With r2SCAN+rVV10, we obtain for the band of the torsion of OH bonded to Hf (the higher in wavenumber of 2 such; one mode per cell) at the reacting site before the step O-Hf(C5H5)(OH)2* + H2O → O-Hf(OH)3* + CpH (earlier: HfCp(NMe2)3 binds at O-H and loses NMe2 as HNMe2, then H2O replaces the grafted group's NMe2 with OH, releasing HNMe2 (twice)) on (101) surface of α-cristobalite SiO2 with 4.9 Q³ silanols/nm² (simulation cell of 1.6 nm²) (remark: such values missed their lab check in r2SCAN+rVV10; less sure, as it couples to atoms that were held) a ν̃_harm of 522 1/cm and a harmonic frequency ω of the deuterated analog (D for H) of 394 1/cm.

With r2SCAN+rVV10, we obtain for the band of the rock of CH3 bonded to N (the highest in wavenumber of 4 such; one mode per cell) at the reacting site before the step NMe2* → NMe* + CH3* (earlier: NMe2 is adsorbed alone) on bare Mo(110) surface (simulation cell of 1.1 nm²) (remark: such values missed their lab check in r2SCAN+rVV10) a ν̃_harm of 1195 1/cm and a harmonic frequency ω of the deuterated analog (D for H) of 1061 1/cm.

With r2SCAN+rVV10, we obtain for the band of the bend of OH bonded to Ga (one mode per cell) at the reacting site after the step O-H* + Si(OEt)4 → O-Si(OEt)3* + EtOH on OH-terminated amorphous InGaZnO4 (6.9 OH nm⁻²) (simulation cell of 1.2 nm²) (remark: such values missed their lab check in r2SCAN+rVV10; one small patch, and a learned potential made the glass; the product may have lower forms) a ν̃_harm of 985 1/cm and a harmonic frequency ω of the deuterated analog (D for H) of 714 1/cm.

With GGA-PBEsol, we obtain for the band of the Si-N stretch of NH2 bonded to Si (one mode per cell) at the reacting site before the step N-Hf(NH2)(NMe2)2* + NH3 → N-Hf(NH2)2(NMe2)* + HNMe2 (earlier: Hf(NMe2)4 binds at N-H and loses NMe2 as HNMe2, then NH3 replaces the grafted group's NMe2 with NH2, releasing HNMe2) on β-Si3N4(0001) (NH2: 6.0 nm⁻², NH: 6.0 nm⁻²) (simulation cell of 1.5 nm²) (remark: such values missed their lab check in r2SCAN+rVV10) a ν̃_harm of 858 1/cm.